Simulation summary

Q: What does r2SCAN+rVV10 give for the band of the rock of CH2 bonded to two C (the highest in wavenumber of 5 such; one mode per cell) at the reacting site after the step O-H* + Ir(EtCp)(cod) → O-Ir(cod)* + EtCpH (cod = 1,5-cyclooctadiene) on α-cristobalite SiO2(101) with 4.9 single silanols per nm² (1.6 nm² cell) (remark: such values missed their lab check in r2SCAN+rVV10; the product may have lower forms)?
A: The harmonic vibrational wavenumber ν̃ is 1093 cm⁻¹.